surface reaction Mo(C₆H₆)(NH₃)(ads) → Mo(C₆H₆)(ads) + NH₃(ads) on Mo/N-terminated β-Mo₂N(001); optB88-vdW//rev-vdW-DF2 (remark: the same calculation in rev-vdW-DF2 missed its lab check; close to its periodic image, so may depend on the cell's size); activation barrier relative to the adsorbed reactant 0.75 eV
Ru₃Al₂B₂ (space group Cmmm), r2SCAN structure, axes c < a < b; LAK; G/A (ballistic) across (001) 0.574 ×10¹⁵ S/m²; G/A (ballistic) across (100) 0.550 ×10¹⁵ S/m²; G/A (ballistic) across (010) 0.339 ×10¹⁵ S/m²; G/A (ballistic) across (110) 0.543 ×10¹⁵ S/m²; G/A (ballistic) across (101) 0.551 ×10¹⁵ S/m²; G/A (ballistic) across (011) 0.572 ×10¹⁵ S/m²
gaseous GeBrI2, name: bromodiiodogermyl radical; ωB97M-V//ωB97X-D3(BJ); I(5p) character of the attached electron's orbital at the anion's equilibrium geometry 46 %; Ge(4p) character of the attached electron's orbital at the anion's equilibrium geometry 20 %; Ge(4s) character of the attached electron's orbital at the anion's equilibrium geometry 19 %; Br(4p) character of the attached electron's orbital at the anion's equilibrium geometry 14 %; RMS orbital radius of the additional electron in the relaxed negative ion 2.5 angstrom
B–Sb pair (neutral atoms, isolated), lowest electronic state found, spin-unrestricted; scalar-relativistic r2SCAN; Nα − Nβ at R = 0.45 Å 0.00; Nα − Nβ at R = 0.5 Å 0.00; Nα − Nβ at R = 0.6 Å 0.00; Nα − Nβ at R = 0.7 Å 0.00; Nα − Nβ at R = 0.8 Å 0.00; Nα − Nβ at R = 0.9 Å 0.00
gaseous AgF2⁺, triplet, cation of: silver difluoride; ωB97X-D3(BJ) (remark: a ground state's spin is unsure); harmonic wavenumber of normal mode 1 of 4 in order of increasing frequency 66 1/cm; harmonic wavenumber of normal mode 2 of 4 in order of increasing frequency 76 1/cm; harmonic wavenumber of normal mode 3 of 4 in order of increasing frequency 154 1/cm; harmonic wavenumber of normal mode 4 of 4 in order of increasing frequency 433 1/cm
gas-phase dissociation SnCl2(OMe2)⁺ → SnCl2 + Me2O⁺; ωB97M-V//ωB97X-D3(BJ) (remark: not checked against measurements); dissociation energy at 0 K 1.76 eV
gas-phase oxidative addition Rh(C2H4)Cp + SiH2Cl2 → Rh(SiH2Cl)(C2H4)CpCl; collision theory for hard spheres 5 Å across (remark: not checked against measurements; no saddle was found, and the real rate may be far lower; may be far slower at low pressure); log10 k∞ at 100 °C (upper limit, k∞ in cm³ molecule⁻¹ s⁻¹) -9.6; log10 k∞ at 200 °C (upper limit, k∞ in cm³ molecule⁻¹ s⁻¹) -9.5; log10 k∞ at 300 °C (upper limit, k∞ in cm³ molecule⁻¹ s⁻¹) -9.5; log10 k∞ at 400 °C (upper limit, k∞ in cm³ molecule⁻¹ s⁻¹) -9.4
MeOH adsorbed on amorphous SiO2 with 4.1 F per nm², coverage 0.69 per nm², intact; RPBE-D3//r2SCAN+rVV10 (remark: not checked against measurements; one small patch, and a learned potential made the glass; the surface is metastable, as it has a lower form); Ead (negative values indicate attraction to the surface) -0.29 eV
amorphous ternary oxide containing indium and gallium in a mole ratio of 1 to 5, O atom (bonded to 3 Ga; 3.16 Å from the defect) at an O vacancy (charge 0; the missing O was bonded to 1 In and 3 Ga; nearest metals Ga at 1.3 Å, In at 2.2 Å, Ga at 2.4 Å, Ga at 3.0 Å and In at 3.5 Å); r²SCAN (remark: such values missed their lab check; a learned potential made the glass); NQCC C_Q for ¹⁷O 6.67 MHz; η (EFG) 0.53
pristine ruthenium (0001) substrate, N atom (in C8H24N4Ta; bonded to 2 C and Ta) of the adsorbed product of the step Ta(NMe2)5 → Ta(NMe2)4* + NMe2*, coverage 0.99 per nm²; r2SCAN ΔSCF on r2SCAN+rVV10 geometries (remark: its lab check passed, but had no case like this; the product may have lower forms; the hole is probably overscreened in this small cell; a charge-transfer final state, so the main line may lie higher); N 1s core-level binding energy relative to EF (calibrated against one experimental peak) 398.23 eV
the gas-phase dissociative ionization e⁻ + HfCp(OH) → Hf(OH)⁺ + Cp + 2 e⁻; ωB97M-V//ωB97X-D3(BJ) (remark: not checked against measurements; spin-contaminated); Eth (thermochemical, 0 K) 10.73 eV
P–Zr pair (neutral atoms, isolated), lowest electronic state found, positive if the Zr end is positive; scalar-relativistic r2SCAN; permanent dipole moment (PDM) at R = 0.5 Å 3.89 D; permanent dipole moment (PDM) at R = 0.6 Å 4.65 D; permanent dipole moment (PDM) at R = 0.7 Å 4.14 D; permanent dipole moment (PDM) at R = 0.8 Å 3.03 D; permanent dipole moment (PDM) at R = 0.9 Å 2.33 D; permanent dipole moment (PDM) at R = 1 Å 1.13 D
wurtzite GaN (space group P63mc), Al on Ga's site next to a vacancy of Ga, charge -1, spin 1, about C1 symmetry, nucleus: Ga with 4 N at 1.92 to 1.95 Å, 1.93 Å from the atom with the most spin; HSE06; CQ(⁶⁹Ga) -13.7 MHz; quadrupole asymmetry parameter 0.65; ∫(ρ↑ − ρ↓) dV over the atom's Voronoi cell -0.003 electrons; local s-channel spin population (PAW-sphere projection) -0.005 electrons; l = 1 component of the spin population in the atom's PAW sphere -0.011 electrons; integrated d spin density inside the atomic PAW sphere 0.010 electrons
SiGe:Ga (F-43m, N_Ga = 8.7×10²⁰ cm⁻³, 3.7% of Ge sites), ordered alloy, periodic array of neutral dopants, at the undoped r2SCAN lattice, no spin-orbit coupling; HSE06 on r2SCAN geometries (remark: not checked against measurements); depth of EF below the valence-band edge for rigid undoped-host bands with the same hole count 0.323 eV; DOS at the Fermi level in the rigid-band approximation (undoped host, same hole density) 4.3e+21 per eV per cm³
reaction 4 [Al(N(CH3)2)3]2(g) + RuCl2(CO)3(g) → RuAl6(s) + 2 AlCl(g) + 12 HN(CH3)2(g) + 12 CH3NCH2(g) + 3 CO(g); optB88-vdW//rev-vdW-DF2 (remark: this method missed its lab check, putting depositions too far uphill); reaction energy (electronic) 30.59 eV; reaction free energy at 200 °C with each gas at 1 bar 9.75 eV; reaction free energy at 300 °C with each gas at 1 bar 5.76 eV; reaction free energy at 400 °C with each gas at 1 bar 1.81 eV
the gas-phase reaction Be(OiPr)2 → BeH(OiPr) + Me2CO; r2SCAN-D4//PBE0-D3(BJ) (remark: not checked against measurements); enthalpy change of the reaction at 298 K 185.9 kJ/mol
Si DB backed by three O atoms near the Si₀.₇₅Ge₀.₂₅(110)/SiO₂ interface, Si₀.₇₅Ge₀.₂₅ strained to Si, 4.3 Å into the amorphous SiO2 from interface 2, total charge 0, reaction: Si• + NH3 → Si-NH2 + H; HSE06 (remark: one path at one site in one model; the bonds that change differ from those named; an end point may not be fully relaxed; the products have a lower arrangement; not checked against measurements); energy change from the isolated neutral dangling bond and gaseous NH₃ to the final state 0.07 eV
fcc Ir(111) with a single Cl adatom per supercell, 102 Å² surface cell; r²SCAN; average Ir–Cl bond length between deposited atoms and the substrate 2.49 angstrom
gas-phase EI fragmentation pathway MoO₂I + e⁻ → MoO₂ + I⁺ + 2e⁻; CCSD(T)//ωB97X-D3(BJ) (remark: not checked against measurements; some of this molecule's thresholds have a large triples correction; includes a large, rough spin-orbit shift); Eth (thermochemical, 0 K) 13.50 eV
CHCHC* on Co/Si-terminated CoSi(100); optB88-vdW//rev-vdW-DF2 (remark: the same calculation in rev-vdW-DF2 missed its lab check); E_f (vs. CH₄(g), H₂(g)) 3.77 eV
single Au atom on suspended h-BN monolayer with a tetravacancy centred on one N whose 6 edge atoms are substituted by O; RPBE on r2SCAN+rVV10 geometries (remark: the same calculation in r2SCAN+rVV10 missed its lab check; a site away from the opening is lower); Eb at the lowest-energy site, relative to the free atom (positive = bound) -0.25 eV; ΔE_min (ref. adatom on pristine sheet) 0.06 eV
Si–Sn hydrolysis (cluster: SiH₃-SnH₃, model for: SiGeSn, reagent and solvent: water), 3 further explicit waters, in pure water, direct path with no adduct; r2SCAN-D4/SMD//B3LYP-D4 (remark: this method missed its lab check; the change with temperature is unreliable); log10 of the pseudo-first-order Eyring rate constant per bond in s⁻¹ at 80 °C in pure water 1.9; log10 of the pseudo-first-order Eyring rate constant per bond in s⁻¹ at 160 °C in pure water 2.8
regular B-N bond near the interface of h-BN on monolayer MoS2, 1.8 Å into the h-BN from interface 1, total charge 0, reaction: among the atoms of B-N + H2, a step that breaks H-H and forms B-H and N-H; r2SCAN+rVV10 + transition-state theory with a kT/h prefactor (remark: one path at one site in one model; a more direct path may be much lower; an end point may not be fully relaxed; may include a change elsewhere in the stack; not checked against measurements); log₁₀ of the forward reaction rate (s⁻¹) including zero-point energy at 125 °C -9.8; log₁₀ of the forward reaction rate (s⁻¹) including zero-point energy at 400 °C -0.3; log10(k_reverse [s⁻¹]) at 125 °C, incl. ZPE 8.3; log10(k_reverse [s⁻¹]) at 400 °C, incl. ZPE 10.4
free-standing (01-11) film of 6 cation layers cut from hexagonal (P-3m1) La2O3, indexed on a 3.9 × 3.9 × 6.1 Å cell, 2×1 cell, with 3 HCl taken up on each face per 55 Å² cell; r2SCAN+rVV10 (remark: not checked against measurements); surface formation energy (mean of both faces, relative to the crystal and free HCl at 0 K) -0.83 J m⁻²; energy relative to the bulk hexagonal (P-3m1) phase and free HCl at 0 K -236.5 meV per cation; ΔE per adsorbed HCl with respect to the clean film (negative when adsorption is favored) -2.007 eV